Within LAK on r2SCAN geometries, heavily Y-doped In$_{2}$O$_{3}$ (Ia-3) with 3.12% substitution on the In sublattice (9.5×10²⁰ cm⁻³) (neutral dopants periodically arranged on sites of symmetry 2 with 6-fold oxygen coordination, undoped lattice constants from r2SCAN, SOC omitted) (remark: the same calculation in HSE06 missed its lab check; another form is close in energy, and other methods may prefer it) is found to have a computed doping-induced band gap change between the host-like band edges of 0.111 eV. Within r²SCAN, a Zn atom (neighbours O at 1.92, 1.98 and 2.00 Å; H at 1.68 Å; nearest metal In at 2.79 Å; 1.68 Å from the defect) at interstitial H (charge -1; as H on metal; nearest metals Zn at 1.7 Å, In at 1.9 Å, Zn at 2.5 Å, Ga at 3.0 Å and In at 3.1 Å) in amorphous oxide with a metal composition of In:Ga:Zn = 3:1:1 (remark: not checked against measurements; a learned potential made the glass; usually not the lowest form at this charge; without the cell's charged background, about 0.2 eV higher per unit of positive charge; with the core hole its sign may differ) is found to have an initial-state Zn 1s binding energy relative to the average for zinc in the defect-free film of 0.50 eV and an initial-state ΔBE(Zn 1s) vs. the same atom without the defect of -0.07 eV. the reaction CH$_{3}$C(C)C(C)CHCHCC* + O* → CH$_{2}$C(C)C(C)CHCHCC* + OH* on the Ru(0001) surface was studied in harmonic transition-state theory on rev-vdW-DF2 (remark: this method missed its lab check on barriers), where its log10 of the forward rate coefficient in s⁻¹ per surface site at 200 °C, for unit coverages of the reactants equals -0.2, its log10 of the forward rate coefficient in s⁻¹ per surface site at 300 °C, for unit coverages of the reactants equals 2.1, its log10 of the forward rate coefficient in s⁻¹ per surface site at 400 °C, for unit coverages of the reactants equals 3.6 and its base-10 logarithm of the per-site reverse rate constant in s⁻¹ at 300 °C and unit coverages equals 7.2. Within RPBE + dilute-defect thermodynamics, tetragonal W$_{5}$Si$_{3}$ (pentatungsten trisilicide) [I4/mcm, #140] (0.2 at.% Si-rich) (remark: the same calculation in r2SCAN missed its lab check on diffusion in compounds) is found to have a Q$_{eff}$(V_W, ⟂ c, 300 °C) = E$_{f}$ + E$_{m}$ of 4.23 eV and a basal-plane apparent activation energy for diffusion by the Si interstitial mechanism at 300 °C, formation plus migration of 5.68 eV. Within CCSD(T)//ωB97X-D3(BJ), gaseous SnCl2(OH) (name: dichloro(hydroxo)tin) (remark: not checked against measurements) is found to have an IP_vert of 9.40 eV, an IE_ad of 8.45 eV, an EA_v of 3.04 eV, an AEA of 3.86 eV and a vertical detachment energy (VDE) of the anion of 4.51 eV. Within LDA, In-substituted polar orthorhombic HfO$_{2}$ with In on 6.25% of cation sites and 1.56% of the O sites vacant to compensate it (0 GPa, Hf$_{30}$In$_{2}$O$_{63}$ quasirandom supercell, single configuration) (remark: not checked against measurements) is found to have a VRH bulk modulus of 234 GPa and a Hill-averaged shear modulus of 111 GPa. Within HSE06 on r2SCAN geometries, substitutional Al on the Ga site at a perfect basal ⟨a⟩ screw dislocation in hexagonal GaN (gallium nitride) [P6$_{3}$mc, #186] (Burgers vector 1/3⟨11-20⟩, line along ⟨11-20⟩, core structure: shuffle set, in the middle of a six-membered ring, one defect per 12.7 Å of line) (remark: the same calculation in r2SCAN missed its lab check in Si; only the best place tried, as it's hardly bound or is repelled) is found to have a defect–dislocation interaction energy at defect charge q = 0, with attraction counted as positive of -0.01 eV. Within r²SCAN, an extra Ir atom in amorphous Ru50Zr50 (relaxed from the largest voids, mean over sites) (remark: this method missed its lab check; a learned potential made the glass; single hops understate the barrier to diffusion) is found to have a minimum migration energy for one hop of 1.12 eV. Within PBEsol, Ge on Zn's site in ZnInGaO4 [R3m] (ordered model, charge +2) (remark: its small supercell probably lowers the symmetry) is found to have an on-site force constant of Ge along the softest direction of 24.3 eV/Å², an on-site force constant of Ge along the intermediate principal axis of 31.9 eV/Å² and a Ge self-force constant along the stiffest principal axis of 31.9 eV/Å². Within scalar-relativistic r2SCAN, the Zn–Ge pair (neutral atoms, isolated) (unrestricted formalism, lowest electronic state obtained) is found to have a ⟨S²⟩ at 0.6 Å of 0.00, a ⟨S²⟩ at 0.7 Å of 0.00, a ⟨S²⟩ at 0.8 Å of 0.00, a ⟨S²⟩ at 0.9 Å of 2.01, a ⟨S²⟩ at 1 Å of 2.01 and a ⟨S²⟩ at 1.1 Å of 2.01. Within HSE06+D3(BJ)//r2SCAN+rVV10, Mo2 adsorbed on NH$_{2}$-terminated α-cristobalite SiO$_{2}$(101) with 4.9 groups per nm² (without surface reaction) (remark: the same calculation in r2SCAN+rVV10 missed its lab check; may include a change of the surface itself; the surface is metastable, as it has a lower form) is found to have an energy of the heaped or upright form less the flat-lying form of -0.19 eV. Within RPBE, tetragonal MoSi$_{2}$ (molybdenum disilicide) [I4/mmm, #139] (C11b phase, hydrostatic tensile loading) is found to have a σ$_{hyd}$ (tensile, mean linear strain 12%) of 29.7 GPa and a σ$_{hyd}$ (tensile, mean linear strain 14%) of 28.9 GPa.